Calculated properties

B2GP-PLYP-D3(BJ)//ωB97X-D3(BJ) gives the gas-phase DEA channel As(NH₂)₃ + e⁻ → As(NH₂)₂⁻ + NH₂ (remark: not checked against measurements) a thermochemical threshold energy at 0 K of 2.39 eV.

ωB97M-V//ωB97X-D3(BJ) predicts that the gas-phase dissociative electron attachment e⁻ + Al(iBu)3 → Al(iBu)2⁻ + iBu (remark: not checked against measurements) has a thermochemical threshold energy at 0 K of 2.40 eV.

B2GP-PLYP-D3(BJ)//ωB97X-D3(BJ) predicts that the gas-phase dissociative electron attachment e⁻ + Ge(O)Me2 → GeMe2⁻ + O (remark: not checked against measurements) has a thermochemical threshold energy at 0 K of 4.34 eV.

CCSD(T)//ωB97X-D3(BJ) gives the gas-phase dissociative ionization e⁻ + SnH3(iPr) → SnH2(iPr) + H⁺ + 2 e⁻ (remark: not checked against measurements) a thermochemical threshold energy at 0 K of 16.82 eV.

ωB97M-V//ωB97X-D3(BJ) predicts that the dissociative attachment process e + HCOCl → H⁻ + ClCO in the gas phase (remark: not checked against measurements) has a thermochemical threshold energy at 0 K of 3.10 eV.

ωB97M-V//ωB97X-D3(BJ) predicts that the gas-phase ion-pair formation e⁻ + Sn(SiH3)4 → Sn(SiH3)3⁺ + SiH3⁻ + e⁻ (remark: not checked against measurements) has a thermochemical threshold energy at 0 K of 8.07 eV.

CCSD(T)//ωB97X-D3(BJ) gives the gas-phase ion-pair formation e⁻ + As(tBu) → As⁻ + tBu⁺ + e⁻ (remark: not checked against measurements) a thermochemical threshold energy at 0 K of 8.10 eV.

PBE0-D3(BJ)//ωB97X-D3(BJ) predicts that the gas-phase dissociative electron attachment e⁻ + SiMe2(iPr) → SiMe(iPr) + CH3⁻ (remark: not checked against measurements) has a thermochemical threshold energy at 0 K of 2.92 eV.

r²SCAN-D4//ωB97X-D3(BJ) gives the gas-phase dissociative ionization e⁻ + InMe2(SiCl3) → InMe(SiCl3)⁺ + CH3 + 2 e⁻ (remark: not checked against measurements) a thermochemical threshold energy at 0 K of 8.77 eV.

CCSD(T)//ωB97X-D3(BJ) gives the gas-phase dissociative ionization e⁻ + NbOBr3 → NbOBr2⁺ + Br + 2 e⁻ (remark: not checked against measurements; some of this molecule's thresholds have a large triples correction) a thermochemical threshold energy at 0 K of 12.26 eV.

r²SCAN-D4//ωB97X-D3(BJ) predicts that the gas-phase dissociative electron attachment e⁻ + BCl2(StBu) → BCl(StBu)⁻ + Cl (remark: not checked against measurements) has a thermochemical threshold energy at 0 K of 3.96 eV.

B2GP-PLYP-D3(BJ)//ωB97X-D3(BJ) gives the gas-phase electron–CH₂I collision process yielding the CHI⁺ fragment ion, a neutral H atom and 2 free electrons (remark: not checked against measurements) a thermochemical threshold energy at 0 K of 12.90 eV.

B2GP-PLYP-D3(BJ)//ωB97X-D3(BJ) gives the gas-phase dissociative ionization e⁻ + Ru(allyl)(CO) → Ru(CO)⁺ + allyl + 2 e⁻ (remark: not checked against measurements) a thermochemical threshold energy at 0 K of 10.70 eV.

B2GP-PLYP-D3(BJ)//ωB97X-D3(BJ) predicts that the gas-phase dissociative ionization e⁻ + SiMe2(NCO) → SiMe(NCO)⁺ + CH3 + 2 e⁻ (remark: not checked against measurements) has a thermochemical threshold energy at 0 K of 10.62 eV.

B2GP-PLYP-D3(BJ)//ωB97X-D3(BJ) predicts that the gas-phase electron–SiFClBr collision process yielding the SiFBr⁺ fragment ion, a neutral Cl atom and 2 free electrons (remark: not checked against measurements) has a thermochemical threshold energy at 0 K of 12.52 eV.

PBE0-D3(BJ)//ωB97X-D3(BJ) gives the S⁻ + NbS⁺ ion-pair channel of gas-phase NbS₂ under electron impact (remark: not checked against measurements) a thermochemical threshold energy at 0 K of 10.17 eV.